Q: What does rigid-ion Morse (force field) give for wurtzite ZnO (P6_3mc, hexagonal) (+1.5% biaxial strain in the (0001) plane, other dimensions held)?
A: The total energy per atom referenced to zero strain is 5.510 meV atom⁻¹ and the average in-plane stress (tensile positive) is 4.880 GPa.

Task: estimate the EAM (force field) result for monoclinic CuZr intermetallic (Cm, monoclinic) (+1.2% biaxial strain in the (100) plane) (remark: doubtful: it relaxed to a cell whose proportions differ from the given one's by over 8%).
Answer: total energy per atom referenced to zero strain 2.588 meV atom⁻¹ and average in-plane stress (tensile positive) 1.940 GPa

Task: estimate the PET-MAD-S 1.6+D3(BJ) (machine-learned potential) result for Ga2TeSe (P63mc) (-1.5% biaxial strain in the (0001) plane).
Answer: total energy per atom referenced to zero strain 4.059 meV atom⁻¹ and average in-plane stress (tensile positive) -1.619 GPa

Q: What does rigid-ion Morse (force field) give for tetragonal strontium zirconium tin oxide Sr2ZrSnO6 (I4/m, tetragonal) (-1.6% uniaxial strain along [001])?
A: The total energy per atom referenced to zero strain is 3.359 meV atom⁻¹ and the uniaxial stress (tension positive) is -5.051 GPa.

Q: What does DFT-r2SCAN give for LaAlO3 (Imma) (+3.6% biaxial strain in the (001) plane, other dimensions held)?
A: The total energy per atom referenced to zero strain is 39.14 meV atom⁻¹ and the average in-plane stress (tensile positive) is 14.95 GPa.

Task: estimate the PET-OMat-S (machine-learned potential) result for tetragonal MnFeCo6 intermetallic (P4/mmm, tetragonal) (+2.4% biaxial strain in the (100) plane) (remark: doubtful).
Answer: total energy per atom referenced to zero strain -0.977 meV atom⁻¹ and average in-plane stress (tensile positive) -0.253 GPa

Q: What does GFN1-xTB (tight binding) give for CuPt-ordered InAlP2 (-3% biaxial strain in the (0001) plane)?
A: The total energy per atom referenced to zero strain is 18.59 meV atom⁻¹ and the average in-plane stress (tensile positive) is -4.358 GPa.

Q: What does r2SCAN+D3(BJ) give for rhombohedral Ga5As2Sb3 (R3m, rhombohedral) (+3% uniaxial strain along [0001])?
A: The total energy per atom referenced to zero strain is 8.169 meV atom⁻¹ and the uniaxial stress (tension positive) is 3.319 GPa.

Task: estimate the DFT-PBEsol result for monoclinic tantalum niobium phosphide TaNb3P4 (C2, monoclinic) (+3% biaxial strain in the (001) plane).
Answer: total energy per atom referenced to zero strain 37.19 meV atom⁻¹ and average in-plane stress (tensile positive) 12.09 GPa

Task: estimate the rev-vdW-DF2 result for monoclinic Pt4S3Se4Te (Pm, monoclinic) (-1% biaxial strain in the (001) plane).
Answer: total energy per atom referenced to zero strain 1.293 meV atom⁻¹ and average in-plane stress (tensile positive) -0.918 GPa

Task: estimate the DFT (LDA) result for trigonal copper indium aluminum selenide Cu2InAlSe4 (P-3m1, trigonal) (+0.75% uniaxial strain along [11-20]).
Answer: total energy per atom referenced to zero strain 0.201 meV atom⁻¹ and uniaxial stress (tension positive) 0.433 GPa

Q: What does MACE-MPA-0+D3(BJ) (machine-learned potential) give for Cs2NaAuCl6 (I4/mmm) (+2.4% biaxial strain in the (110) plane)?
A: The total energy per atom referenced to zero strain is 3.964 meV atom⁻¹ and the average in-plane stress (tensile positive) is 0.796 GPa.

Q: What does revPBE give for rhombohedral RbAuC2N2 (R-3, rhombohedral) (+1.6% biaxial strain in the (0001) plane, other dimensions held)?
A: The total energy per atom referenced to zero strain is 0.751 meV atom⁻¹ and the average in-plane stress (tensile positive) is 0.239 GPa.

Task: estimate the DFT-PBE result for monoclinic Ga8As5Sb3 (Cm, monoclinic) (+1.5% uniaxial strain along [001], other dimensions held).
Answer: total energy per atom referenced to zero strain 1.708 meV atom⁻¹ and uniaxial stress (tension positive) 1.511 GPa

Task: estimate the MACE-MPA-0 (machine-learned potential) result for FeNiSi2 (P21) (-3% biaxial strain in the (001) plane).
Answer: total energy per atom referenced to zero strain 28.15 meV atom⁻¹ and average in-plane stress (tensile positive) -14.93 GPa

Q: What does DFT (LDA) give for rhombohedral KNbO3 (-1% biaxial strain in the (0001) plane)?
A: The total energy per atom referenced to zero strain is 2.599 meV atom⁻¹ and the average in-plane stress (tensile positive) is -3.404 GPa.

Task: estimate the DFT-PBEsol result for LuF3 (P-3m1) (+1.5% shear strain between [1-100] and [11-20]).
Answer: total energy per atom referenced to zero strain 0.571 meV atom⁻¹ and shear stress τ 0.895 GPa

Q: What does PET-OMAD-S (machine-learned potential) give for cubic ZnTiIr2 intermetallic (Fm-3m, cubic) (-2.4% biaxial strain in the (111) plane, other dimensions held)?
A: The total energy per atom referenced to zero strain is 30.61 meV atom⁻¹ and the average in-plane stress (tensile positive) is -15.79 GPa.

Q: What does DFT-PBE give for orthorhombic molybdenum tungsten oxide MoWO6 (Amm2, orthorhombic) (-1.6% biaxial strain in the (001) plane)?
A: The total energy per atom referenced to zero strain is 6.161 meV atom⁻¹ and the average in-plane stress (tensile positive) is -4.245 GPa.

Q: What does rigid-ion Morse (force field) give for tetragonal barium tin titanium oxide Ba2SnTiO6 (P4/mmm, tetragonal) (+3% uniaxial strain along [100])?
A: The total energy per atom referenced to zero strain is 6.083 meV atom⁻¹ and the uniaxial stress (tension positive) is 4.687 GPa.

Q: What does DFT (LDA) give for tetragonal rubidium zinc arsenide RbZn4As3 (P4/mmm, tetragonal) (-1.5% biaxial strain in the (001) plane)?
A: The total energy per atom referenced to zero strain is 3.230 meV atom⁻¹ and the average in-plane stress (tensile positive) is -1.439 GPa.

Q: What does MACE-MPA-0 (machine-learned potential) give for trigonal GeC (P3m1, trigonal) (-4.5% biaxial strain in the (0001) plane, other dimensions held)?
A: The total energy per atom referenced to zero strain is 73.28 meV atom⁻¹ and the average in-plane stress (tensile positive) is -22.94 GPa.

Task: estimate the GFN1-xTB (tight binding) result for tetragonal gallium aluminum arsenide Ga3AlAs4 (P-4m2, tetragonal) (+2% biaxial strain in the (001) plane, other dimensions held).
Answer: total energy per atom referenced to zero strain 6.651 meV atom⁻¹ and average in-plane stress (tensile positive) 2.242 GPa

Q: What does DFT-PBEsol give for monoclinic Ge2Sb2Se5 (Cm, monoclinic) (+1.6% biaxial strain in the (010) plane)?
A: The total energy per atom referenced to zero strain is 3.420 meV atom⁻¹ and the average in-plane stress (tensile positive) is 1.315 GPa.